First-principles data

- MgAuCu2 (space group I4/mmm), (100) surface, 5.8 Å film: r2SCAN+SOC DOS within ~0.2 eV of EF 0.331 states/eV per atom
- Nb4SiC2P (space group P-6m2), tin on the silicon site, site fraction 1/4: PET-OMAD-S (machine-learned potential) substitutional energy 0.74 eV
- La2PdZn4Ga3 (space group P-4m2): r2SCAN DOS within ~0.4 eV of EF 0.411 states/eV per atom
- (100) Na2Fe2OSe2 surface (space group I4/mmm), 4.0 Å thin film: r2SCAN E_vac − E_VBM 3.74 eV
- WMo (space group Amm2), neutral Mo vacancy (site 1 of 3), 36-atom cell: r2SCAN (remark: doubtful) DOS within ~0.4 eV of EF 0.507 states/eV per atom
- (001) Ta4SiSe8 surface (space group F-43m), 10.3 Å thin film: rVV10 electron affinity 4.35 eV
- potassium silver zirconium sulfide (KAg3ZrS4) (space group P-43m): PBEsol static k value 6.3
- Mo2GaC MAX phase (space group P63/mmc), (10-10) surface, 10.5 Å film: HISS DOS within ~0.2 eV of EF 0.457 states/eV per atom
- Nb4N5 (space group I4/m), (100) surface, 10.2 Å film: PBEsol E_surf 2.01 J/m²
- H3Sn2PCO3Cl2 (space group P-1): rVV10 calculated largest Eg near the Fermi energy 3.277 eV, calculated energy gap between occupied and unoccupied states 3.277 eV
- iridium copper boride (IrCuB) (space group Fdd2), (010) facet, 9.9 Å thin film: r2SCAN E_surf 2.02 J/m²
- RbMgAgTe2 (space group I-4m2), (100) surface, 13.4 Å film: HISS+SOC (remark: doubtful: the cells may differ in a second way, such as a distortion that only some of them made, so their differences needn't come from the stated change) calculated Eg 2.44 eV
- magnesium boride (Mg2B) (space group C2/m), phosphorus on the boron site, site fraction 1/18: HISS DOS within ~0.4 eV of EF 0.244 states/eV per atom
- HfTiTaPd intermetallic (space group P4mm), (110) facet, 6.8 Å thin film: HSE06 DOS within ~0.2 eV of EF 0.641 states/eV per atom
- V2WFe intermetallic (space group Fm-3m): HSE06 DOS within ~0.2 eV of EF 0.204 states/eV per atom, Fermi-surface average of vF 3.957 10⁵ m/s
- Pt5Ag7 (space group Pm), neutral O interstitial, 36-atom cell, Pt-rich: HSE06 (remark: doubtful: it includes the strain energy of another functional's geometry) defect formation energy 1.71 eV
- Ca4YIn5 intermetallic (space group P4/mmm), (110) facet, 10.7 Å thin film: HSE06 calculated Eg 0.00 eV
- Ba2AgIn2 intermetallic (space group C2/m), (010) facet, 10.4 Å thin film: HSE06 (remark: doubtful: it includes the strain energy of another functional's geometry) E_surf 0.58 J/m²
- RbInAs (space group C2/m), Pb substituting for In, 1 in 12: LDA (remark: doubtful: it includes the strain energy of another functional's geometry) substitutional energy 0.81 eV
- USiSe (space group I4/mmm): r2SCAN DOS within ~0.4 eV of EF 0.947 states/eV per atom, spin polarization near the Fermi level 69.94 %, largest on-site spin moment 2.004 μ_B
- HfVS2Se2, neutral missing selenium atom in a sheet, 36-site supercell, all Δμ = 0 relative to the elemental phases: SevenNet-l3i5 (machine-learned potential) defect formation energy 0.54 eV
- As2SSe2 (space group R-3m), 2D sheet, N = 3 layers: HSEsol electron affinity 4.50 eV
- vanadium gallium boride (V5GaB2) (space group I4/mcm), neutral hydrogen in an interstitial position, 32-atom supercell: BLYP DOS within ~0.4 eV of EF 0.593 states/eV per atom
- cesium chromium telluride (CsCrTe2) (space group R-3m), neutral missing tellurium atom, 28-atom supercell: r2SCAN+rVV10 total spin moment per cell 23 μ_B, largest on-site spin moment 3.715 μ_B